1. W2SSe3 [P3m1], neutral W-on-Se antisite (W_Se) (site 3 of 3), 24-atom host supercell: rev-vdW-DF2 (remark: doubtful: the moment doesn't fit the electron count, so bands are partly filled on this k-mesh) net spin moment of the cell 1.664 μB, largest spin moment on one atom 0.931 μB